Computed values

[a collision-limit estimate on ωB97M(2)//PBE0-D3(BJ) with Lindemann falloff] gas-phase reaction Zn(iPr-amd)(C2H5) → Zn(iPr-amd) + C2H5, iPr-amd: N,N'-diisopropylacetamidinate (remark: not checked against measurements): log k upper limit (base 10, k in s⁻¹) at 300 °C and 100 Pa N2 = -6.4
[r²SCAN+rVV10] Si0.5Ge0.5(100)-(2×1), with one H on each dimer atom, band of the bend of SiH bonded to two Ge and Si (2 modes per cell) at the reacting site after the step Si-H* + Hf(NMe2)4 → Si-Hf(NMe2)3* + HNMe2, 1.2 nm² cell (remark: one random arrangement of the alloy; the product may have lower forms): minimum harmonic wavenumber among the band's modes = 608 cm⁻¹, highest harmonic normal-mode frequency within the band = 641 cm⁻¹
[HSE06] orthorhombic yttrium fluoride, germanium at the yttrium position (GeY) (remark: the host's gap may be too narrow; this method missed its lab check): charge-state transition level (+/-) referenced to the VBM = 4.52 eV, charge-state transition level (+/-) under the CBM = 5.74 eV, charge-state transition level (-/2-) referenced to the VBM = 8.61 eV, charge-state transition level (-/2-) under the CBM = 1.66 eV
[B2GP-PLYP-D3(BJ)//ωB97X-D3(BJ)] gas-phase dissociative ionization e⁻ + SeMeCl → SeMe + Cl⁺ + 2 e⁻ (remark: not checked against measurements): thermochemical threshold Eth(0 K) = 15.43 eV
[rev-vdW-DF2//r²SCAN+rVV10] amorphous MoO3 with 4.1 OH/nm² (model of the native oxide on Mo), reaction O-H* + MoCl5 → O-MoCl4* + HCl at a full inhibitor layer of ethanol (bound by EtOH + OH* → C2H5O* + H2O; 3.4 per nm²), less one molecule per cell,, slab cell with a surface area of 1.46 nm² (remark: not checked against measurements; one patch of a glass that a learned potential made; the separated products may be too high): overall energy change of reaction from isolated reactants to isolated products = -0.64 eV
[PBEsol ΔSCF on HSE06 geometries] Si4O5N2 on Si(001), Si atom (bonded to 3 N at 1.73 to 1.76 Å and 1 Si at 2.38 Å; 1.5 Å from the defect's centre; 2.7 Å into the amorphous Si4O5N2 from the interface) at an O vacancy (charge 0; 1.3 Å into the amorphous Si4O5N2 from the interface) in a stack (remark: atoms' shifts narrowly missed their lab check; one small model of the interface; the frozen core made Si's shifts 12% too large in test molecules): defect-induced shift in the Si 2p binding energy of the same atom = -0.77 eV, initial-state term of ΔEB(Si 2p) relative to the same atom in the defect-free model = -0.28 eV, final-state contribution to the Si 2p core-level shift relative to the same atom without the defect = -0.49 eV
[ωB97M-V//ωB97X-D3(BJ)] the gas-phase dissociative ionization e⁻ + MoSCl2 → MoSCl + Cl⁺ + 2 e⁻ (remark: not checked against measurements): thermochemical threshold Eth(0 K) = 17.09 eV
[HSE06 + one-dimensional multiphonon theory] baddeleyite-type hafnium oxide, hydrogen–nitrogen complex (H_i–N_i), total spin moment of 1 μB in the +3 charge state and 0 μB in the +2 charge state, with a metastable structure in the +2 charge state (remark: the pair isn't bound at some charges; the host also self-traps holes; the repulsion is overstated; such values missed their lab check badly, and real capture can be far faster): direct nonradiative multiphonon hole capture cross section at T = 300 K, initial charge state +2 = 1.8e-20 cm², direct nonradiative multiphonon hole capture cross section at T = 150 K, initial charge state +2 = 5.6e-22 cm², direct nonradiative multiphonon hole capture cross section at T = 450 K, initial charge state +2 = 8.6e-20 cm², hole trapping coefficient at 300 K via direct multiphonon emission, trap charge state +2 prior to capture = 1.2e-13 cm³/s, activation energy of the hole capture cross section near 300 K for charge state +2 = 0.11 eV
[CCSD(T)//ωB97X-D3(BJ)] F⁻ formation via the gas-phase ion-pair process AlF + e → F⁻ + Al⁺ + e (remark: not checked against measurements): thermochemical threshold Eth(0 K) = 9.58 eV
[r²SCAN] Mo self-diffusion along the coincidence interface of Mo(110) with Ru(0001), 15:16 surface unit cells, twist angle 24.7°, in-plane strain in Ru of 3% and 0.9% (remark: this method missed its lab check; an idealized interface; metastable, as the host can rebuild around the defect): SIA formation energy of Mo = 3.44 eV
[HSE06 ΔSCF on r²SCAN+rVV10 geometries] amorphous InGaZnO4 bearing 6.9 OH groups per square nanometer, surface Zn atom (bonded to 4 O, and to Cl of the adsorbate; 3.4 Å below the adsorbate-free surface's top heavy atom) beside intact adsorbed SiCl4, surface coverage 0.86 nm⁻² (remark: its lab check passed, but had no case like this; one small patch, and a learned potential made the glass; the surface is metastable, as it has a lower form; its calibration, in a metal, may not carry over; at best metastable, as a reacted form is lower): Zn 2p3/2 XPS binding energy referred to the vacuum level of the surface before adsorption and calibrated to a single measured peak = 1026.22 eV
[CCSD(T)//PBE0-D3(BJ)] gas-phase reaction Hf(NH2)(NMe2)3 → Hf(NMe2)3 + NH2 (remark: not checked against measurements): bond dissociation enthalpy, ΔH_298 = 442.0 kJ mol⁻¹
[rev-vdW-DF2] clean anatase TiO2(101) surface, ordered monolayer of the thiol C8H18S (R-SH → RS* + H*, R = octyl, H* on a surface anion), surface density 3.45 molecules per nm², 2 in each cell (remark: protons moved, so the layer isn't quite the equation's product): number of gauche defects in the tails = 0 per cell, mean molecule–substrate bond count = 1 per molecule, mean d(S_mol–Ti_surf) = 2.77 Å
[HSE06+rVV10 on r²SCAN+rVV10 geometries] isolated Co atom on a suspended pristine 1T-PtSe2 monolayer, adatom binding site, substrate supercell of 48 atoms (remark: the spin state depends on the k-mesh): E_HOMO − E_vac (atom side) = -4.66 eV, energy of the lowest unoccupied state referenced to the atom-side vacuum level = -4.23 eV
[a mean-field microkinetic model on optB88-vdW//rev-vdW-DF2 (worse than guessing on published processes)] thermal atomic layer deposition of Ru on Ru(0001) from Ru(CO)5 and H2O, with Ru(CO)5 dosed first, doses: 10 Pa for 2 s then 100 Pa for 10 s, with 5 s purges (remark: this model missed its lab check; the model has no sink for the precursor's carbon, so any that stays limits growth; unlimited, CVD-like growth from an endless supply of gas): net Ru growth per cycle at 100 °C = 8.0 atoms/nm²
[HSE06] Si vacancy near the interface of SiO2 on 4H-SiC(11-20), 0.7 Å into the 4H-SiC from interface 2, at a site bonded to 3 C + 1 O (remark: one site in one model; the defect moves or rebonds away from this site; this method missed its lab check): isotropic C-13 hyperfine coupling of the atom with the most spin at charge state -1 = 236.9 MHz
[r²SCAN with HSE06 band edges] wurtzite zinc oxide (P6_3mc, No. 186), vanadium at the zinc position, dopant-favourable growth limit, (Δμ_V, Δμ_Zn) = (-1.91, 0) eV with respect to the elements (remark: not checked against measurements): defect formation energy at the valence band maximum (q = +2) = -3.53 eV, defect formation energy at the valence band maximum (q = +1) = -1.92 eV, defect formation energy at mid-gap = -0.98 eV
[transition-state theory on rev-vdW-DF2//r²SCAN+rVV10] pristine Mo(110) surface, reaction MoCl4* → MoCl3* + Cl* (further dissociation; following MoCl5 → MoCl4* + Cl*; the grafted Mo is bonded to four Mo of the surface), lateral cell area of 1.12 nm² (remark: not checked against measurements): decadic logarithm of the kinetic constant for passing over the barrier, k in s⁻¹, at 100 °C = 10.2, decadic logarithm of the kinetic constant for passing over the barrier, k in s⁻¹, at 200 °C = 10.7, decadic logarithm of the kinetic constant for passing over the barrier, k in s⁻¹, at 300 °C = 11.0, decadic logarithm of the kinetic constant for passing over the barrier, k in s⁻¹, at 400 °C = 11.2
[harmonic transition-state theory on RPBE//rev-vdW-DF2] reaction TiCpCl3* + Al* → TiCpCl2* + AlCl* on Al-terminated Al3Ti(110) (remark: a lower path, on which other bonds change too, may exist; a lower minimum lies just before the saddle): lg(kf/s⁻¹) at 200 °C, site-normalised, unit coverages = 0.8, lg(kf/s⁻¹) at 300 °C, site-normalised, unit coverages = 2.7, lg(kf/s⁻¹) at 400 °C, site-normalised, unit coverages = 4.1
[HSE06] 4H-silicon carbide, boron–boron complex (BC–BC), 4H polytype, charge +1, spin 1/2, on the quasi-cubic site of C and the quasi-cubic site of C, about C1 symmetry, nucleus: Si with 2 C at 1.83 to 1.84 Å and 2 B at 1.97 to 1.98 Å, 1.98 Å from the atom with the most spin (remark: probably depends on the cell's size; the isotropic part lacks core polarization): isotropic ²⁹Si hyperfine parameter A_iso = 13.7 MHz, anisotropic ²⁹Si hyperfine constant b (A∥ = a + 2b) = 3.26 MHz
[ωB97M(2)//PBE0-D3(BJ)] gas-phase reaction [InH2(OEt)]2 → 2 InH2(OEt) (remark: not checked against measurements): ΔH_diss at 298 K = 214.0 kJ mol⁻¹
[GGA-PBEsol] surface Al vacancy on C2/m CuAl(001) with Al/Cu termination, ideal bulk cut, most stable termination, unit cell with β = 125° (remark: not checked against measurements; its lowest form is Cu vacancy plus Cu on Al's site): ΔEf^eff vs. stoichiometric bulk at 300 °C = 0.94 eV
[ωB97M-V without VV10//ωB97X-D3(BJ)] gaseous BF3(NCMe), name: (acetonitrile)trifluoroboron (remark: not checked against measurements): mean static electronic polarisability = 6.89 Å^3
[r²SCAN+rVV10] wurtzite Zn0.67Mg0.33O with Li on 4.17% of the cation sites and compensating vacancies on 2.08% of the O sites, zero pressure, one Zn30Mg16Li2O47 SQS: mean BEC of Zn perpendicular to c = 1.98 e, average Born effective charge of Zn, ∥ c = 2.04 e, mean BEC of Mg perpendicular to c = 1.88 e, average Born effective charge of Mg, ∥ c = 1.94 e, mean BEC of Li perpendicular to c = 0.99 e, average Born effective charge of Li, ∥ c = 1.04 e